Within DD-r2SCAN, a titanium-on-yttrium substitution in cubic O3Y2 (Ia-3) (on the Y site with 6 O neighbours at a mean 2.28 Å, net spin 1 μB at charge +2 and 0 μB at charge +1, in a metastable form at charge +1) (remark: the host also self-traps holes; such values missed their lab check) is found to have a vertical valence-band-to-defect transition energy, initial charge +2 of 2.62 eV.
Within LDA on r2SCAN+rVV10 geometries, a freestanding (-111)-oriented monoclinic ZrO2 (P21/c) thin film with a thickness of 6 cation layers (2×1 cell, bare, doped with 2 Al for Zr and 1 O vacancy per 89 Å² cell, dopants in the outermost cation layer) (remark: the same calculation in r2SCAN+rVV10 missed its lab check) is found to have an energy change on moving Al from the slab center to the given site (negative if downhill) of -0.948 eV per Al.
Within LC-ωPBE + transition-state theory with a kT/h prefactor, near-interface Ge dangling bond (back bonds: 2 Ge, 1 O) in GeO2 on Ge(001) (0.9 Å into the Ge from interface 1, total charge 0, reaction: Ge• + HF → Ge-F + H) (remark: one path at one site in one model; a route with other bond changes is lower; the path isn't fully converged; more than one step, with one saddle converged; not checked against measurements) is found to have a common logarithm of the forward rate coefficient in s⁻¹, with zero-point correction, at 125 °C of -5.4 and a common logarithm of the forward rate coefficient in s⁻¹, with zero-point correction, at 400 °C of 2.3.
a free-standing (112) film of 8 cation layers cut from tetragonal (P42/nmc) ZrO2 (indexed on a 3.6 × 3.6 × 5.2 Å cell, with 3 × (O replaced by 2 F) on each face per 37 Å² cell) was studied in r2SCAN+rVV10 (remark: not checked against measurements; the bare film is only metastable; it may have no barrier to the lower form; only metastable), where its reaction energy relative to the bare film per O replaced by 2 F, consuming HF and releasing H2O (negative if favorable) equals -2.336 eV and its ionization energy shift with respect to the bare film (referenced to the bulk band edge, average of both faces) equals 2.75 eV.
A loss peak (mostly the O-H stretch of hydrogen-bonded OH bonded to Si; the higher in wavenumber of 2 such) in the infrared difference spectrum (after less before, reacting groups only, field normal to the surface, 20 cm-1 line width) of the step O-H* + SiMe3Cl → O-SiMe3* + HCl on amorphous SiO2 with a surface OH density of 4.1 nm⁻² (1.5 nm² cell) was studied in r2SCAN+rVV10 (remark: such values missed their lab check in r2SCAN+rVV10; one small patch, and a learned potential made the glass; the product may have lower forms), where its band position (harmonic approximation) equals 3676 cm^-1.
The removal of one surface atom as LaCl3(g) on initially bare hexagonal La2O3(0001), after replacing 7.5 O per nm² by 2 Cl each (1.20 nm² cell) was studied in r2SCAN+rVV10 (remark: not checked against measurements; a rebuilt layer, which a real surface needn't reach; an upper bound), where its ΔE_rem (minimum over sites found, any ligands supplied by the surface) equals 5.23 eV.
Within rev-vdW-DF2, the band of the symmetric Ru-C stretch of CH3 bonded to three Ru (one mode per cell) at the reacting site after the step AlMe3 → AlMe2* + Me* on Ru(0001) covered by a quarter monolayer of hcp-hollow O in a (2×2) structure (1.0 nm² cell) (remark: such values missed their lab check in r2SCAN+rVV10; the product may have lower forms) is found to have a band position (harmonic approximation) of 364 cm^-1.
Within LAK on r2SCAN geometries, an O atom (bonded to 2 In and 2 Zn at 1.89 to 2.32 Å) in amorphous indium zinc oxide with an atomic In:Zn ratio of 2:1 (defect-free, quenched sample 7) (remark: such values missed their lab check; a learned potential made the glass) is found to have a ¹⁷O quadrupole coupling C_Q (eQV_zz/h) of 2.57 MHz.
polar orthorhombic (Pca21) ZrO2 with La on 6.25% of the cation sites and compensating vacancies on 1.56% of the O sites (clamped to the polar phase's (111) plane at -3% biaxial strain, in its own lowest orientation, one quasi-random Zr30La2O63 cell) was studied in DFT-r2SCAN (remark: not checked against measurements), where its computed bandgap (counting any defect levels) equals 4.08 eV.
An O atom (bonded to 3 Ga at 1.84 to 2.00 Å) in amorphous In-Ga oxide (In:Ga = 1:2) (defect-free, quenched sample 5) was studied in r2SCAN with semicore states (remark: such values missed their lab check; a learned potential made the glass), where its ¹⁷O quadrupole coupling C_Q (eQV_zz/h) equals 5.14 MHz.
Within r2SCAN ΔSCF on r2SCAN+rVV10 geometries, a surface O atom (bonded to 2 Hf, and to Si of the adsorbate; 2.3 Å below the adsorbate-free surface's top heavy atom) beside reacted SiCl4 (split into Cl3Si (on O) and Cl (on Hf)) on F-terminated amorphous HfO2 (6.7 F nm⁻²) (coverage 0.84 per nm²) (remark: its lab check passed, but had no case like this; one small patch, and a learned potential made the glass; the surface is metastable, as it has a lower form; other products may be lower) is found to have an O 1s BE (vs. E_vac of the adsorbate-free surface, one-point calibration to experiment) of 537.62 eV, a XPS chemical shift of O 1s from the substrate component of 1.99 eV, an initial-state contribution to the O 1s core-level shift relative to the substrate peak of 1.48 eV and a final-state contribution to the O 1s core-level shift relative to the substrate peak of 0.51 eV.
gaseous GaCl2(dmae) (name: dichloro(2-dimethylaminoethoxo)gallium) was studied in binary-encounter-Bethe (BEB) theory on Hartree-Fock orbitals with an ωB97M-V threshold (remark: this method missed its lab check), where its total electron ionization (EI) cross-section maximum equals 21.4 Å².
Within optB86b-vdW on r2SCAN geometries, vacancy-assisted iridium migration in VN (vanadium nitride) (P-6m2) (on N's site, paired with a vacancy of N) (remark: not checked against measurements; an upper bound; activation energies built on it missed their lab check) is found to have a migration barrier in all three dimensions of 3.79 eV and an energy of the highest solute–vacancy exchange transition state above the lowest-energy solute–vacancy pair of 1.16 eV.
One N2 molecule in glassy InGaZnO4 (at one cell's lowest site, centred 2.12 Å from the nearest atom of the undisturbed glass, closest contact N to Zn 2.06 Å, at rest) was studied in r2SCAN+rVV10 (remark: a learned potential made the glass; bonds of the glass change), where its guest harm. vib. freq. (highest, glass fixed) equals 2430 cm^-1, its 2nd largest harmonic wavenumber of the guest species with the host immobilized equals 310 cm^-1, its ω_harm of the guest (3rd highest mode, fixed host) equals 250 cm^-1, its 4th highest harmonic normal-mode frequency of the gas species with the glass network fixed equals 210 cm^-1, its 5th highest harmonic normal-mode frequency of the gas species with the glass network fixed equals 190 cm^-1 and its 6th highest harmonic normal-mode frequency of the gas species with the glass network fixed equals 170 cm^-1.
Reacted GaEt3 (split into C4H10ClGa (with Cl from the slab, on Cl) and C2H5 (on Ge)) on Si0.5Ge0.5(100)-2×1 with 1 ML of Cl (one on every dimer atom) (coverage 0.82 per nm²) was studied in r2SCAN on r2SCAN+rVV10 geometries (remark: one random arrangement of the alloy; other products may be lower), where its ΔE_vac relative to the adsorbate-free surface equals -0.78 eV.
Sb on Ga's site in zinc-blende GaAs (F-43m) (neutral) was studied in r2SCAN + T-matrix (remark: not checked against measurements; rough, as its electronic state depends on the k-points), where its lowest phonon resonance frequency (sharp or broad resonance) in the scattering phase shifts equals 0.87 THz.
The N knock-on in N2OSi2 (sinoite structure, axes c < b < a, bonded to 3 Si, 200-atom cell at 0 K, kicked about 3° off the line of one of its bonds, away from that neighbour, 60° from pointing at a bonded neighbour, 14° from the c axis, on a line that passes 1.1 Å from the N atom 2.5 Å ahead, one trajectory after a recoil of 15.7 eV) was studied in HSE06 on r2SCAN geometries (remark: not checked against measurements), where its stored energy E_stored of the displacement damage after structural relaxation equals 8.81 eV.
the gas-phase protolysis Ni(EtCp)2 + HCl → Ni(EtCp)Cl + EtCpH (EtCpH: 1-ethylcyclopentadiene) was studied in ωB97X-D3(BJ), where its length of the new nickel–chlorine bond in the first reaction product equals 2.11 Å, its Mayer bond order (MBO) of the newly formed Ni–Cl bond in the first product equals 0.99, its partial atomic charge (Hirshfeld) on Ni in product 1 equals 0.25 e, its H-C bond length in the second product (bond formed by the reaction) equals 1.11 Å and its Mayer bond order (MBO) of the newly formed H–C bond in the second product equals 0.92.
Within DFT-r2SCAN, an O atom (bonded to 2 Ga and 1 Zn; 3.32 Å from the defect) at interstitial H (charge +1; as a hydroxyl; nearest metals Ga at 2.5 Å, Zn at 2.6 Å, Ga at 3.2 Å, Zn at 3.3 Å and Ga at 3.3 Å) in amorphous gallium zinc oxide with an atomic Ga:Zn ratio of 2:1 (remark: not checked against measurements; a learned potential made the glass; includes a lasting rearrangement of the glass; without the cell's charged background, about 0.2 eV higher per unit of positive charge; with the core hole its sign may differ) is found to have an O 1s BE shift (initial state only) vs. mean O BE of the defect-free film of 0.39 eV and a defect-induced initial-state shift in the O 1s binding energy of the same atom of 0.10 eV.
a single Ir adatom on monolayer MoSe2 was studied in r2SCAN+rVV10, where its shortest adatom–Se bond length at the global-minimum site equals 2.33 Å, its elevation above the unadsorbed surface's outermost atom at the energetically lowest site equals 1.14 Å, its Bader charge at the most stable site equals -0.07 e and its absolute Hirshfeld spin moment of the adatom at its most stable site equals 0.56 μB.
Within r2SCAN-D4/SMD//B3LYP-D4, the aqueous cleavage of the Sn-O bond of Sn(OH)3-OSn(OH)2CH3 (a cluster model of a tin-oxo resist) by HF with H3O⁺ (3 further explicit waters, etchant at 1 mol/L, its parts already together, a path on which the metal first binds the new group) (remark: this method missed its lab check; includes the metal's uptake of water; the metal may hold too few waters; forms with a further bridge, which can be much lower, were left out) is found to have a ΔG at 25 °C from the separated reactants to the first transition state (Sn–F bond formation with hydrogen transfer) of -56.7 kJ/mol, a Gibbs energy with respect to the infinitely separated reactants of the intermediate with the bond intact and a new group other than water coordinated to the metal at 25 °C of -127.1 kJ/mol, a ΔG of TS2 vs. separated reactants (Sn–O cleavage, 25 °C) of -78.7 kJ/mol and a Gibbs energy ΔG of the post-reactive complex relative to the reactants at infinite separation (25 °C) of -107.7 kJ/mol.
A Mo atom (bonded to 6 F) of intact adsorbed MoF6 on bare Al(111) (coverage 0.91 per nm²) was studied in r2SCAN ΔSCF on r2SCAN+rVV10 geometries (remark: not checked against measurements; at best metastable, as a reacted form is lower; about the mean of a spin-split line; less sure for a transition metal in a compound), where its XPS chemical shift of Mo 3d5/2 vs. Mo bonded to 6 F in MoF6(g) (adsorbate-free surface work function added) equals -10.35 eV, its initial-state Mo 3d5/2 binding energy shift (vs. Mo bound to 6 F in gaseous MoF6, work function of the adsorbate-free surface added) equals -5.66 eV and its final-state (FS) term of the Mo 3d5/2 CLS (ref. Mo bound to 6 F in MoF6 gas, adsorbate-free surface WF added) equals -4.69 eV.
Vacancy-assisted antimony migration in RhSi (rhodium silicide) (Pnma) (on Si's site, paired with a vacancy of Si, axes b < a < c) was studied in DFT-r2SCAN, where its net atomic charge of Sb from Bader analysis, lowest-energy state equals 0.55 e, its m_Sb, lowest-energy state equals 0 μB, its ground-state relaxation volume equals 5.0 Å^3, its shortest Sb-Rh distance in the lowest-energy state equals 2.51 Å and its shortest Sb-Si distance in the lowest-energy state equals 2.70 Å.
Within optB86b-vdW on r2SCAN geometries, dissolved Cr in Ti5Si3 (P63/mcm) (rich limits set by the pure elements or spontaneous vacancies, ignoring other compounds) (remark: not checked against measurements; this route is in doubt) is found to have a Q_int (equilibrium, Ti-rich, from the most stable site) of 1.87 eV and a Q_int (equilibrium, Si-rich, from the most stable site) of 3.11 eV.
An ordered monolayer of the alkyne C8H6 (R-C≡CH → RCC* + ½ H2, R = phenyl) on bare Ir(111) substrate was studied in rev-vdW-DF2 (remark: not checked against measurements; a thicker slab probably binds a little more strongly; a small difference, which magnifies errors), where its ΔE_rxn per additional molecule for a coverage change from 3.93 to 4.49 nm⁻² (exothermic if negative) equals -1.3 eV and its ΔE_rxn per additional molecule for a coverage change from 4.49 to 5.24 nm⁻² (exothermic if negative) equals -0.8 eV.
an α-PbO2-type (TiO2)_16 cell with Sc occupying 1 and P occupying 1 of the Ti positions (lowest arrangement found, stress-free) was studied in DFT-PBEsol (remark: the same calculation in r2SCAN+rVV10 missed its lab check; these methods wrongly put other TiO2 phases below rutile; the α-PbO2-type cell's phonons weren't tested), where its energy with the rutile phase taken as zero equals -23.5 meV per formula unit.
Within DFT-r2SCAN, Mg/W co-substituted wurtzite AlN with cation-site fractions of 6.25% Mg and 2.08% W (stress-free, one quasi-random Al44Mg3WN48 cell, lowest unconstrained path found for polarization reversal in 48 formula units) (remark: not checked against measurements) is found to have an energy barrier to polarisation reversal, ΔEb of 73.4 meV per formula unit.
Within r2SCAN+rVV10, one Ne atom in glassy Zr2Al2O7 (at one cell's lowest site, centred 2.14 Å from the nearest atom of the undisturbed glass, closest contact Ne to O 2.36 Å, at rest) (remark: a learned potential made the glass) is found to have a guest harm. vib. freq. (highest, glass fixed) of 300 cm^-1, a 2nd largest harmonic wavenumber of the guest species with the host immobilized of 240 cm^-1 and an ω_harm of the guest (3rd highest mode, fixed host) of 200 cm^-1.
Ga on Si's site next to a vacancy of Si in diamond cubic Si (Fd-3m) (in its lowest form at each charge) was studied in DD-r2SCAN, where its (0/+) level relative to the valence band maximum equals 0.24 eV, its pressure coefficient of the energy separation from the VBM up to the (+1/0) level equals -23 meV/GPa and its pressure derivative of the (+1/0) level depth below the conduction-band minimum equals 6 meV/GPa.
A surface Zn atom (bonded to 3 S, and to Cl of the adsorbate; 0.3 Å below the adsorbate-free surface's top heavy atom) beside intact adsorbed HfCl4 on bare zinc-blende ZnS(110) (coverage 0.82 per nm²) was studied in r2SCAN ΔSCF on r2SCAN+rVV10 geometries (remark: its lab check passed, but had no case like this), where its XPS chemical shift of Zn 2p3/2 from the substrate component equals -0.12 eV, its initial-state contribution to the Zn 2p3/2 core-level shift relative to the substrate peak equals -0.37 eV and its final-state contribution to the Zn 2p3/2 core-level shift relative to the substrate peak equals 0.25 eV.
Within DFT-r2SCAN, a Zn atom (bonded to 5 O; to 4 O without the defect; 2.40 Å from the defect) at interstitial H (charge -1; as a hydroxyl; nearest metals Zn at 2.4 Å, Zn at 2.4 Å, Zn at 2.4 Å, Zn at 2.4 Å and In at 2.5 Å) in amorphous indium zinc oxide with an atomic In:Zn ratio of 1:2 (remark: such values missed their lab check; a learned potential made the glass; it may ionize in a larger cell; metals trap two of the electrons, and in HSE06 such forms are almost never as stable as charge +1) is found to have a nuclear quadrupole coupling constant C_Q of ⁶⁷Zn of 16.8 MHz and an electric field gradient asymmetry parameter of 0.33.
Within DFT-r2SCAN, a Ga atom (neighbours O at 1.83, 1.85, 1.87 and 1.91 Å; nearest metal Ga at 3.19 Å; 2.42 Å from the defect) at interstitial H (charge +1; as a hydroxyl; nearest metals Ga at 2.3 Å, Zn at 2.3 Å, Ga at 2.4 Å, Ga at 2.5 Å and In at 2.8 Å) in amorphous oxide with a metal composition of In:Ga:Zn = 1:4:1 (remark: not checked against measurements; a learned potential made the glass; without the cell's charged background, about 0.2 eV higher per unit of positive charge; with the core hole its sign may differ) is found to have a Ga 1s BE shift (initial state only) vs. mean Ga BE of the defect-free film of 0.48 eV and a defect-induced initial-state shift in the Ga 1s binding energy of the same atom of 0.52 eV.